We ran ωB97M-V//r2SCAN+rVV10 on the etch step (*Ge)3GeF + H2O(g) → (*Ge)3Ge(OH) + HF(g) (H2O replacing F) on Ge(111) with one F on each top Ge atom (1.25 nm² cell) (remark: not checked against measurements) and found that its ΔE_ads before reaction (negative if bound) is -0.58 eV, its reaction energy ΔE = E(separated products) − E(separated reactants) is 0.12 eV, its reaction energy to the adsorbed products, referenced to the separated reactants, excluding desorption is -0.33 eV and its product desorption energy is 0.45 eV.

We ran HSE06-D3(BJ)//r2SCAN+rVV10 with a ωB97M-V cluster correction on the etch step (*O)SiF3 + CH3F(g) → *OCH3 + SiF4(g) (CH3F breaking the last Si-O back bond; once the site has reacted with 1 HF) on α-quartz SiO2(0001) with 9.7 geminal silanols per nm² (1.44 nm² cell) (remark: not checked against measurements) and found that its ΔE_ads prior to reaction (< 0 when bound) is -0.36 eV.

When the etch step (*Si)3SiBr + Cl(g) → Si-Cl-Si, with the radical bridging the two atoms whose bond has parted (Cl• breaking the Si-Si back bond) on Si(111) with one Br on each top Si atom (1.15 nm² cell) is calculated with rev-vdW-DF2//r2SCAN+rVV10 (remark: not checked against measurements; the gas has taken charge in one state, which semilocal DFT tends to put too low; without the halogen atom's spin-orbit coupling), the ΔE_ads before reaction (negative if bound) is -0.66 eV.

We ran ωB97M-V//r2SCAN+rVV10 on the reaction Si3H8(g) + H* → Si2H5* + SiH4(g) (exchange with a surface group; the molecule's Si atom gives one of its own H atoms to the leaving group, and takes the surface's) at a surface Sn atom next to Ge on H/Ge(001)-(2×1) (2.56 nm² cell) (remark: not checked against measurements) and found that its adsorption energy of the reactant before it reacts (negative values mean binding) is -0.61 eV, its net reaction energy including product desorption, from separated reactants to separated products is -0.61 eV, its reaction energy to the adsorbed product state, referenced to the separated reactants, before desorption is -0.88 eV and its desorption energy of the gaseous product is 0.26 eV.

When the reaction AsH3(g) + Cl* → AsH2* + HCl(g) (exchange with a surface group; the molecule's H atom bonds to the surface group's Cl atom, and the rest of the molecule stays on the surface) at a surface Ga atom on otherwise clean GaAs(110) surface (a neighbouring As bears H, 1.35 nm² cell) is calculated with HSE06-D3(BJ)//r2SCAN+rVV10 (remark: not checked against measurements), the adsorption energy of the reactant before it reacts (negative values mean binding) is -1.07 eV, the net reaction energy including product desorption, from separated reactants to separated products is 0.74 eV, the reaction energy to the adsorbed product state, referenced to the separated reactants, before desorption is 0.33 eV and the desorption energy of the gaseous product is 0.41 eV.

We ran r2SCAN+rVV10 on the reaction N-Ta(NH2)(NMe2)3* + NH3 → N-Ta(NH2)2(NMe2)2* + HNMe2 (co-reactant's ligand exchange; following N-H* + Ta(NMe2)5 → N-Ta(NMe2)4* + HNMe2 and then N-Ta(NMe2)4* + NH3 → N-Ta(NH2)(NMe2)3* + HNMe2; the grafted Ta is bonded to one NH of the surface) on β-Si₃N₄(0001) (NH₂: 6.0/nm², NH: 6.0/nm²) (1.50 nm² cell) (remark: not checked against measurements) and found that its ΔE_ads of the pre-reaction complex (negative when bound) is -0.49 eV, its reaction energy after byproduct desorption, relative to the separated reactants is 0.06 eV, its reaction energy from separated reactants to separated products at the most favorable site found is -0.06 eV, its ΔE_rxn from separated reactants to products still adsorbed on the surface is -0.04 eV and its desorption energy of the gas-phase product is 0.09 eV.

When the reaction Pt(MeCp)Me3 → Pt(MeCp)Me2* + Me* (dissociative adsorption) on Ir(111)-(2×2)-O, 0.25 ML in fcc hollows (1.02 nm² cell) is calculated with r2SCAN+rVV10 (remark: not checked against measurements), the adsorption energy of the reactant before it reacts (negative values mean binding) is -1.32 eV and the energy of reaction, from isolated reactants to product is -2.51 eV.

We ran HSE06-D3(BJ)//r2SCAN+rVV10 with a ωB97M-V cluster correction on the etch step Cl(g) → Cl (on its neighbour Si), with none of the surface's bonds parted (the first reaction of Cl• near the Ge-Si back bond of (*Si)2(*SiCl)GeCl) on Si₀.₅Ge₀.₅(100) (2×1) reconstruction with one Cl on each atom of the dimers (near the site: one Si atom starts bonded to Si at 2.35, Ge at 2.38, Ge at 2.40, Ge at 2.40 Å, 1.22 nm² cell) (remark: not checked against measurements; one random arrangement of the alloy; without the halogen atom's spin-orbit coupling) and found that its ΔE_ads before reaction (negative if bound) is -0.21 eV.